| Formula | Space group | Theory | Average volume per atom [Å³ per atom] |
|---|---|---|---|
| C5H4N2Se2 | P21/m, No. 11 | PET-MAD-S 1.6+D3(BJ) (machine-learned potential) | 11.8 |